Q: What does LAK on r2SCAN geometries give for a Zn atom (bonded to 4 O; 1.79 Å from the defect) at an O vacancy (charge +2; the missing O was bonded to 1 In, 1 Ga and 2 Zn; nearest metals Zn at 1.8 Å, Zn at 1.8 Å, Ga at 2.7 Å, In at 3.0 Å and Zn at 3.0 Å) in amorphous InGaZnO4 generated with a cooling rate of 3 K/ps (remark: such values missed their lab check; a learned potential made the glass; includes a lasting rearrangement of the glass)?
A: The ⁶⁷Zn quadrupolar coupling constant C_Q is -20.5 MHz.